Calculated properties

WRuCoNi (Pmmm), +1% biaxial strain in the (001) plane by r2SCAN => maximum first-shell bond length around nickel 2.621 angstrom, ε⊥ (normal to the (001) plane) -0.973 %
orthorhombic NiGe, +3% uniaxial strain along [010] by r2SCAN => maximum first-shell bond length around nickel 2.855 angstrom, average strain perpendicular to the loading direction -1.107 %
Ni5Al3 (Cmmm), +1% biaxial strain in the (010) plane by r2SCAN => maximum first-shell bond length around nickel 2.962 angstrom, ε⊥ (normal to the (010) plane) -1.065 %
orthorhombic Y2Ni2Ga (Immm, no. 71), -1.5% biaxial strain in the (001) plane by r2SCAN => maximum first-shell bond length around nickel 2.924 angstrom, ε⊥ (normal to the (001) plane) 1.875 %
NbNi2 (Cmcm), +0.8% biaxial strain in the (001) plane by r2SCAN => maximum first-shell bond length around nickel 2.935 angstrom, ε⊥ (normal to the (001) plane) -0.749 %
orthorhombic LaNiO3 (Imma, no. 74) by r2SCAN => maximum first-shell bond length around nickel 1.926 angstrom
MoPt2-type VNi2, +2% uniaxial strain along [001] by r2SCAN => maximum first-shell bond length around nickel 2.571 angstrom, average strain perpendicular to the loading direction -0.571 %
monoclinic V5Ni (P2/m, no. 10), +0.5% biaxial strain in the (001) plane by r2SCAN => maximum first-shell bond length around nickel 3.011 angstrom
orthorhombic CaLaNiCu (Amm2, no. 38), -1.5% uniaxial strain along [001] by r2SCAN => maximum first-shell bond length around nickel 2.524 angstrom, average strain perpendicular to the loading direction 0.488 %
monoclinic MgHg3RhNi (C2/m, no. 12), at 12 GPa by r2SCAN => maximum first-shell bond length around nickel 2.846 angstrom, ΔV/V0 -9.630 %
orthorhombic La2NiZn (Amm2, no. 38), at 4.5 GPa by PBEsol => maximum first-shell bond length around nickel 3.039 angstrom, ΔV/V0 -8.968 %
MnP-type NiSi (Pnma), -2% uniaxial strain along [100] by r2SCAN => maximum first-shell bond length around nickel 2.697 angstrom, average strain perpendicular to the loading direction 0.679 %
orthorhombic TiNi5 (Cmmm, no. 65), -1% uniaxial strain along [001] by r2SCAN => maximum first-shell bond length around nickel 2.530 angstrom, average strain perpendicular to the loading direction 0.388 %
CoNi3Cu2Sn2 (Fmmm), at 1.5 GPa by r2SCAN => maximum first-shell bond length around nickel 2.688 angstrom, ΔV/V0 -0.845 %
wolframite-type NiMoO4 (P2/c), -1% biaxial strain in the (010) plane by HSE06 (remark: not the ground state) => maximum first-shell bond length around nickel 2.116 angstrom, ε⊥ (normal to the (010) plane) 0.976 %
B19′ NiTi, +1% uniaxial strain along [100] by PBEsol => maximum first-shell bond length around nickel 2.911 angstrom, average strain perpendicular to the loading direction -0.320 %
orthorhombic TiNi2 (Cmcm, no. 63), +1% uniaxial strain along [010] by r2SCAN => maximum first-shell bond length around nickel 2.780 angstrom, average strain perpendicular to the loading direction -0.344 %
Nb5Ni (Cmmm), +1% biaxial strain in the (001) plane by r2SCAN => maximum first-shell bond length around nickel 3.271 angstrom, ε⊥ (normal to the (001) plane) -0.985 %
monoclinic NiCu2Sn4 (C2/m, no. 12), +2% uniaxial strain along [001] by r2SCAN => maximum first-shell bond length around nickel 2.816 angstrom, average strain perpendicular to the loading direction -0.675 %
VNi5 (C2/m), +1.5% uniaxial strain along [001] by r2SCAN => maximum first-shell bond length around nickel 2.527 angstrom
monoclinic NiPtPd8Bi2 (C2/m, no. 12), at 6 GPa by r2SCAN => maximum first-shell bond length around nickel 2.812 angstrom, ΔV/V0 -3.346 %
monoclinic Nb6Pt3CuNi2 (C2/m, no. 12), at 20 GPa by r2SCAN => maximum first-shell bond length around nickel 2.737 angstrom, ΔV/V0 -7.429 %
orthorhombic La6Cu3Ni (Amm2, no. 38), +1% uniaxial strain along [010] by r2SCAN => maximum first-shell bond length around nickel 3.175 angstrom, average strain perpendicular to the loading direction -0.353 %
orthorhombic WNi2 (Immm, no. 71), +2% biaxial strain in the (001) plane by r2SCAN => maximum first-shell bond length around nickel 2.685 angstrom, ε⊥ (normal to the (001) plane) -1.278 %